Simulation summary

ZnGa2SnAs4 [#121]
functional: HSE06 hybrid DFT
calculated electronic band gap: 1.0 eV

CdPbGePAs [#1]
functional: r2SCAN meta-GGA
calculated electronic band gap: 0.0 eV

ZrNi6P4 [P-6m2]
functional: HSE06 hybrid DFT
calculated electronic band gap: 0.0 eV

CdSm2Y [P4mm]
functional: PBEsol+SOC
calculated electronic band gap: 0.0 eV